zinc-blende indium(III) antimonide, Re substitutional on In by HSE06 hybrid DFT => shortest Re–Sb bond length, q = +1 2.61 Å, magnitude of the Re displacement from its lattice site for defect charge +1 0.06 Å